Simulation summary

| Formula | Symmetry | Theory | Remark | Energy of mixing from Ti3MoN4 and Hf3MoN4 in the R-3m structure [meV/atom] |
|---|---|---|---|---|
| HfTi2MoN4 | P2/m | PET-OMat-S (machine-learned potential) | doubtful: the cell and its end members may not have kept one structure | 9.727 |